Computed values

r2SCAN with spin–orbit coupling gives hole transport in tetragonal CaGaN (space group P4/nmm, tetragonal) (remark: The undoped crystal's own electrons and holes change the coefficient by 10 μV/K or more up to 10²¹ per cm³ at 300 K, up to 10²¹ at 600 K and up to 10²¹ at 900 K, and the second set's often at heavier doping and lower temperature too. Those values, of which some even have their sign reversed, hang on the overlap, and on giving electrons and holes the same relaxation time. r2SCAN can close a real gap. HSE06 gives these bands no gap) a Seebeck coefficient at 900 K (doping 1e+18 per cm³) of -17 μV/K, a Seebeck coefficient at 900 K (doping 1e+19 per cm³) of -17 μV/K, a Seebeck coefficient at 900 K (doping 1e+20 per cm³) of -17 μV/K and a Seebeck coefficient at 900 K (doping 1e+21 per cm³) of -18 μV/K.

r2SCAN with spin–orbit coupling predicts that hole transport in triclinic PdSe6Br2 (space group P-1, triclinic) (remark: The undoped crystal's own electrons and holes change the coefficient by 10 μV/K or more up to 10¹⁹ per cm³ at 900 K, and the second set's often at heavier doping and lower temperature too. Those values hang on the gap, and on giving electrons and holes the same relaxation time. r2SCAN usually makes a gap too narrow. HSE06 gives these bands a gap of 1.60 eV) has a Seebeck coefficient at 900 K (doping 1e+18 per cm³) of 48 μV/K, a Seebeck coefficient at 900 K (doping 1e+19 per cm³) of 468 μV/K, a Seebeck coefficient at 900 K (doping 1e+20 per cm³) of 313 μV/K and a Seebeck coefficient at 900 K (doping 1e+21 per cm³) of 143 μV/K.